First-principles data

The removal of one surface atom as SiBr4(g) on Si(100)-(2×1):H (one H on each dimer atom) with 6.8 H per nm² replaced by Br (1.18 nm² slab cell) was studied in r²SCAN+rVV10 (remark: not checked against measurements; an upper bound), where its energy of removal at the most favourable site found, using surface ligands where any are needed equals 6.25 eV.